Computed values

r²SCAN predicts that Hf3Zr2Ni2 (C2/m) (remark: metallic, and in good metals electrons carry most of the heat) has a ratio of bulk to shear moduli (K/G) of 2.78, a v_l of 4.21 km s⁻¹, a speed of sound (transverse waves) of 2.08 km s⁻¹, a Debye velocity of 2.33 km s⁻¹, a T_Debye of 259 K and a lower limit of lattice thermal conductivity of 0.65 W m-1 K-1.
r²SCAN predicts that Ir1 Nb2 Ti2 (I4/mmm, tetragonal) (remark: metallic, and in good metals electrons carry most of the heat) has a ratio of bulk to shear moduli (K/G) of 2.92, a v_l of 5.24 km s⁻¹, a speed of sound (transverse waves) of 2.54 km s⁻¹, a Debye velocity of 2.86 km s⁻¹, a T_Debye of 335 K and a lower limit of lattice thermal conductivity of 0.89 W m-1 K-1.
r²SCAN predicts that Be1 Co1 (Pm-3m, cubic) (remark: metallic, and in good metals electrons carry most of the heat) has a ratio of bulk to shear moduli (K/G) of 1.75, a v_l of 7.44 km s⁻¹, a speed of sound (transverse waves) of 4.24 km s⁻¹, a Debye velocity of 4.71 km s⁻¹, a T_Debye of 686 K and a lower limit of lattice thermal conductivity of 2.1 W m-1 K-1.
r²SCAN predicts that VMnIr6 (P4/mmm) (remark: metallic, and in good metals electrons carry most of the heat) has a ratio of bulk to shear moduli (K/G) of 1.58, a v_l of 5.56 km s⁻¹, a speed of sound (transverse waves) of 3.26 km s⁻¹, a Debye velocity of 3.61 km s⁻¹, a T_Debye of 447 K and a lower limit of lattice thermal conductivity of 1.2 W m-1 K-1.